Q: What does r²SCAN give for SrPtCuAs2 (space group P4/nmm)?
A: The mean Bader basin volume (Sr) is 18.0 Å³, the mean Bader basin volume (Pt) is 22.7 Å³, the mean Bader basin volume (Cu) is 15.4 Å³ and the mean Bader basin volume (As) is 20.8 Å³.

Q: What does r²SCAN give for Zr3CoNiRhAl3 (space group P-6)?
A: The mean Bader basin volume (Zr) is 14.2 Å³, the mean Bader basin volume (Co) is 20.4 Å³, the mean Bader basin volume (Ni) is 24.4 Å³, the mean Bader basin volume (Rh) is 25.7 Å³ and the mean Bader basin volume (Al) is 11.0 Å³.